At the r2SCAN with HSE06 band edges level, platinum replacing aluminum (PtAl) in Al₇BN₈ (Cm) (atomically ordered alloy, substitution at the 4b Wyckoff site, 4 neighbouring N atoms, average site–N distance 1.90 Å) shows a lowest stable defect charge state of -3 e.